{"formula": "the gas-phase ligand exchange MoO2Cl2 + BH3 → MoH(O)2Cl + BH2Cl", "xc": "collision-limit rate theory on PW6B95-D3(BJ)//ωB97X-D3(BJ)", "remark": "not checked against measurements; no saddle was found, and the real rate may be far lower; a second search found a slower path, over a saddle", "common logarithm of an upper bound on the second-order rate coefficient in cm³ molecule⁻¹ s⁻¹ at 100 °C in the infinite-pressure limit": -12.2, "common logarithm of an upper bound on the second-order rate coefficient in cm³ molecule⁻¹ s⁻¹ at 200 °C in the infinite-pressure limit": -11.3, "common logarithm of an upper bound on the second-order rate coefficient in cm³ molecule⁻¹ s⁻¹ at 300 °C in the infinite-pressure limit": -10.8, "common logarithm of an upper bound on the second-order rate coefficient in cm³ molecule⁻¹ s⁻¹ at 400 °C in the infinite-pressure limit": -10.4}